Calculated properties

1. CaLaFeSnO6 in Pc: HSE calculated minimum direct band gap 3.82 eV
2. BaSi6N8 in Imm2: HSE calculated minimum direct band gap 4.94 eV